First-principles data

When Zn2InPN4 [Pmn21] is calculated with r2SCAN+rVV10, the V/N is 11.4 Å³/atom.

When a (1 1 1)-oriented LiPt$_{3}$ surface [Pm$\bar{3}$m] is calculated with r2SCAN, the energy of carbon adsorption with the regularized-restored SCAN (r²SCAN) functional is 1.681 eV, the DFT-r2SCAN CH$_{3}$ adsorption energy is 0.42 eV and the r2SCAN adsorption energy of C relative to that of CH$_{3}$ is 1.26 eV.

We ran r2SCAN+rVV10 on Ba$_{2}$Mg$_{2}$Al$_{15}$ [R$\bar{3}$m] and found that its magnetization M is 0.00 μB/atom.

When Cu$_{2}$CdSiTe$_{2}$S$_{2}$ [Fmm2] is calculated with r2SCAN, the density is 5.23 g/cc, the energy relative to competing phases is 78 meV per atom and the atomisation energy per atom is 3.37 eV per atom.